{"compound": "Mg3WIr4", "space_group": "P4/mmm", "method": "r²SCAN", "G-modulus [GPa]": 107, "E-modulus [GPa]": 272, "ν": 0.27, "crystallographic density Dx [g/cm3]": 14.4, "bulk modulus [GPa]": 198, "universal anisotropy index A^U": 0.36}
{"compound": "BaNi2Sn", "space_group": "Pmmn", "method": "r²SCAN", "G-modulus [GPa]": 21.3, "E-modulus [GPa]": 56.8, "ν": 0.33, "crystallographic density Dx [g/cm3]": 6.67, "bulk modulus [GPa]": 55.6, "universal anisotropy index A^U": 1.4}
{"compound": "Sc2CuGa2", "space_group": "C2/m", "method": "r²SCAN", "G-modulus [GPa]": 57.3, "E-modulus [GPa]": 143, "ν": 0.25, "crystallographic density Dx [g/cm3]": 5.46, "bulk modulus [GPa]": 94.5, "universal anisotropy index A^U": 0.06}
{"compound": "Sn4SbAs2", "space_group": "I-42m", "method": "r2SCAN+rVV10", "G-modulus [GPa]": 7.0, "E-modulus [GPa]": 19.7, "ν": 0.42, "crystallographic density Dx [g/cm3]": 5.95, "bulk modulus [GPa]": 37.5, "universal anisotropy index A^U": 3.2}